{"compound": "α-cristobalite SiO₂(101) surface with 4.9 single silanol groups per nm²", "system": "band of the C-H stretch of CH bonded to two C and Ru (5 modes per cell) at the reacting site after the step O-H* + RuCpEt(CO)2 → O-Ru(C5H5)(CO)2* + C2H6, slab model with a cell area of 1.6 nm²", "method": "r²SCAN+rVV10", "remark": "such values missed their lab check in r2SCAN+rVV10; the product may have lower forms", "harmonic vibrational frequency of the band's lowest mode [1/cm]": 3218, "harmonic frequency ω of the band's highest-frequency mode [1/cm]": 3245}
{"compound": "OH-functionalized Si(111) surface with one group bonded to each top-layer Si", "system": "band of the bend of OH bonded to Si (5 modes per cell) at the reacting site before the step O-H* + SiMe3(NMe2) → O-SiMe3* + HNMe2, slab model with a cell area of 1.2 nm²", "method": "r²SCAN+rVV10", "remark": "an idealized termination", "harmonic vibrational frequency of the band's lowest mode [1/cm]": 908, "harmonic frequency ω of the band's highest-frequency mode [1/cm]": 931}